Computed values

[r2SCAN+rVV10] low-cristobalite SiO2(101) carrying 4.9 Si-H moieties per nm², reaction Si-H* + RuO4 → Si-(RuO4·H)*, surface cell area 1.63 nm² (remark: this method missed its lab check on barriers; a lower, reacted state exists): ETS − EIS, with the adsorbed state as initial state (IS) = 0.45 eV
[rev-vdW-DF2//r2SCAN+rVV10] bare Cu(111) surface, reaction Ru(C6H6)(chd) → Ru(chd)* + C6H6* (Ru(C6H6)(chd) = (benzene)(1,3-cyclohexadiene)ruthenium), surface cell area 0.88 nm² (remark: r2SCAN+rVV10 missed its lab check on barriers; from a constrained structure, not a true saddle): ETS − EIS, with the adsorbed state as initial state (IS) = 1.81 eV, ETS relative to the separated reactants = 1.14 eV
[rev-vdW-DF2//r2SCAN+rVV10] clean TiN(100), reaction [C5H4N]* + Mo(CO)6 → [C5H4N]Mo(CO)5* + CO at a full inhibitor layer of pyridine (bound by pyridine → C5H4N* + ½ H2; 4.5 per nm²), less one molecule per cell,, surface cell area 1.78 nm² (remark: not checked against measurements; from a constrained structure, not a true saddle; its electronic state is in doubt): ETS − EIS, with the adsorbed state as initial state (IS) = 4.29 eV
[ωB97M-V//r2SCAN+rVV10] hydroxylated monoclinic HfO2(-111) slab with a terminal OH density of 2.3 nm⁻² and a bridging OH density of 2.3 nm⁻², reaction Ru(tmm)(CO)3 → RuC7H6O3* (in which the surface's O-H bond parts; Ru(tmm)(CO)3 = tricarbonyl(trimethylenemethane)ruthenium), surface cell area 1.31 nm² (remark: r2SCAN+rVV10 missed its lab check on barriers): ETS − EIS, with the adsorbed state as initial state (IS) = 0.85 eV, ETS relative to the separated reactants = -0.09 eV
[optB88-vdW//r2SCAN+rVV10] a-Si3N4 surface bearing 4.3 NH2 groups and 4.3 NH groups per nm², reaction [C4H10O3Si]H* + MoCl5 → [C4H10O3Si]MoCl4* + HCl at a full inhibitor layer of butyltrihydroxysilane (bound by Si(nBu)(OH)3 + NH2* → SiC4H11O3* + NH3; 3.4 per nm²), surface cell area 1.16 nm² (remark: not checked against measurements; from a constrained structure, not a true saddle; its edge-sharing tetrahedra may be unusually reactive; its electronic state is in doubt; one patch of a glass that a learned potential made; the slab has a lower form): ETS − EIS, with the adsorbed state as initial state (IS) = 0.98 eV
[ωB97M-V//r2SCAN+rVV10] amorphous Al2O3 with 7.2 OH/nm², reaction [C2H3O2]* + MoO2(acac)2 → acac* + [C2H3O2]MoO2(acac)* (MoO2(acac)2 = bis(acetylacetonato)dioxomolybdenum) at a full inhibitor layer of acetic acid (bound by AcOH + OH* → C2H3O2* + H2O; 5.4 per nm²), surface cell area 1.11 nm² (remark: not checked against measurements; a higher saddle may lie on the way; crowded by its periodic images; from a constrained structure, not a true saddle; one patch of a glass that a learned potential made; the reference layer relaxed to a lower form; the slab has a lower form): ETS − EIS, with the adsorbed state as initial state (IS) = 2.78 eV
[optB88-vdW//r2SCAN+rVV10] bare c-TaN(100) (distorted), reaction MoO2(acac)2 → C10H13MoO6* + H* (by C-H scission, on the surface's metal atoms; MoO2(acac)2 = bis(acetylacetonato)dioxomolybdenum), surface cell area 1.54 nm² (remark: r2SCAN+rVV10 missed its lab check on barriers; a structure isn't fully relaxed; crowded by its periodic images; its electronic state is in doubt; other bonds change too; the adsorbed molecule has a nearly broken bond; the ideal slab's distortion is peculiar to this cell): ETS − EIS, with the adsorbed state as initial state (IS) = 0.47 eV
[optB88-vdW//r2SCAN+rVV10] bare W(110) surface, reaction C11H26NSi* → C8H17* + C3H9NSi* at a full inhibitor layer of (dimethylamino)dimethyl(octyl)silane (bound by SiMe2(nOct)(NMe2) → SiC11H26N* + CH3*; 1.3 per nm²), surface cell area 1.48 nm² (remark: r2SCAN+rVV10 missed its lab check on layers' densities and losses; an unconfirmed saddle; the saddle may be that of another motion): kinetic barrier = 0.63 eV
[HSE06-D3(BJ)//r2SCAN+rVV10] Cl-terminated Si0.5Ge0.5(100)-(2×1) (one Cl per dimer atom), reaction SiH3Cl → SiH3* + Cl* (opening one of the surface's Si-Ge bonds), surface cell area 1.22 nm² (remark: r2SCAN+rVV10 missed its lab check on barriers; a lower path may exist; one random arrangement of the alloy): ETS − EIS, with the adsorbed state as initial state (IS) = 2.33 eV, ETS relative to the separated reactants = 2.07 eV
[optB88-vdW//r2SCAN+rVV10] Si(100)-(2×1), with one Cl on each dimer atom, reaction Cl* + Hf(NEtMe)4 → NEtMe* + HfCl(NEtMe)3 (Hf(NEtMe)4 = tetrakis(ethylmethylamido)hafnium), 1.18 nm² cell (remark: r2SCAN+rVV10 missed its lab check on barriers; a lower path may exist; an electron probably moves on adsorption; crowded by its periodic images): ETS − EIS, with the adsorbed state as initial state (IS) = 1.30 eV
[r2SCAN+rVV10] bare NiSi(010) surface, indexed in Pnma with b as the shortest axis, reaction C5H14NSi* → CH2* + C4H12NSi* at a full inhibitor layer of (dimethylamino)trimethylsilane (bound by SiMe3(NMe2) → SiC5H14N* + ½ H2; 0.9 per nm²), surface cell area 1.13 nm² (remark: this method missed its lab check on layers' densities and losses; the slab has a lower form): kinetic barrier = 2.07 eV